With r²SCAN+rVV10, we obtain for BaIPb (P4/nmm) a minimum principal-axis plasma energy ħω_p,min of 0.43 eV, a solar-weighted absorptance of a planar surface of 44 %, a localized surface plasmon resonance quality factor −ε$_{1}$/ε$_{2}$ at 633 nm of 0.00 and a power reflection coefficient at 633 nm of 64 %.